tetragonal Li2BaSiO4 (I-42m, tetragonal) by B3PW91 → calculated energy band gap 6.7 eV